First-principles data

Compound  Case  Method  Remark  Activation barrier from reactants adsorbed at infinite separation [eV]
surface reaction Pt(CH3)F5(ads) + H(ads) → PtF5(ads) + CH4(ads) on Pt(111)  -  optB88-vdW//rev-vdW-DF2  the same calculation in rev-vdW-DF2 missed its lab check; the saddle is only one stage's, and another may be higher; DFT didn't follow the whole path  1.79
Ti(CH3)2 + H → Ti(CH3) + CH4 reaction with all species adsorbed on Si/Ti-terminated Ti5Si3(0001)  -  optB88-vdW//rev-vdW-DF2  the same calculation in rev-vdW-DF2 missed its lab check; the program warned about an electronic state; only an estimate, as no saddle converged  1.92
the reaction Ni(tmeda)Cl2* + B* → Ni(tmeda)Cl* + BCl* on Ni(111)  tmeda: tetramethylethylenediamine  RPBE//rev-vdW-DF2  the path may rise further; only an estimate, as no saddle converged  0.46
H transfer from H2O* to hfac* to form Hhfac* and OH* on the Ir(100) surface  Hhfac: hexafluoroacetylacetone (enol), hfac: hexafluoroacetylacetonate  rev-vdW-DF2  this method missed its lab check; a lower minimum lies just before the saddle  0.15
surface reaction WBr5(ads) + B(ads) → WBr4(ads) + BBr(ads) on W(110)  -  RPBE//rev-vdW-DF2  close to its periodic image, so may depend on the cell's size; the path's real top is probably higher; only an estimate, as no saddle converged; further bonds break past the saddle  0.48
reaction Ru(dmpd)2* + O* → Ru(CH3C(CH)CHC(CH2)CH3)(dmpd)* + OH* on Ru(0001) precovered with 5.0 O per nm²  1.59 nm² cell, dmpd: 2,4-dimethylpentadienyl  RPBE//rev-vdW-DF2  -  1.25
the reaction Ni(tmeda)Cl2* + Al(CH3)3* → Ni(tmeda)Cl* + Al(CH3)3Cl* on Al-terminated NiAl(100)  tmeda: tetramethylethylenediamine  r2SCAN+rVV10//rev-vdW-DF2  the same calculation in rev-vdW-DF2 missed its lab check; the barrier may be far too high, as the path may not begin at the reactant's lowest pose; only an estimate, as no saddle converged  0.38
the reaction Al(N(CH3)2)3* + CuI* → Al(N(CH3)2)3I* + Cu* on Al/Cu-terminated η2-CuAl(001) (axes b < c < a)  -  optB88-vdW//rev-vdW-DF2  the same calculation in rev-vdW-DF2 missed its lab check; the barrier may be too low, as DFT didn't follow the whole path  1.16
reaction Rh(CH2CHCHCH2)(Cp)* + H* → Rh(CH2CHCHCH2)* + CpH* on Rh(211) precovered with 11.2 H per nm²  cell cross-section 1.78 nm^2  optB88-vdW//rev-vdW-DF2  the same calculation in rev-vdW-DF2 missed its lab check on clean surfaces' barriers; the barrier may be too low, as DFT didn't follow the whole path; DFT didn't follow the whole path  0.73
Langmuir–Hinshelwood step H2* + F* → HF* + H* on Al/Ru-terminated RuAl(110)  -  RPBE//rev-vdW-DF2  DFT didn't follow the whole path; the saddle is mainly another motion than the bond's breaking  0.77
the reaction MoH2(EtCp)2* + H* → MoH2(EtCp)* + EtCpH* on Mo(110) precovered with 9.1 H per nm²  1.75 nm² cell, EtCpH: 1-ethylcyclopentadiene  r2SCAN+rVV10//rev-vdW-DF2  the same calculation in rev-vdW-DF2 missed its lab check on clean surfaces' barriers; an adsorbate's ring lies on the surface, and has nearly left its metal; the barrier may be too low, as DFT didn't follow the whole path; DFT didn't follow the whole path  3.16
reaction Zr(N(CH3)2)4* + H* → Zr(N(CH3)2)3* + HN(CH3)2* on Al-terminated D023-ZrAl3(110)  -  optB88-vdW//rev-vdW-DF2  the same calculation in rev-vdW-DF2 missed its lab check  1.36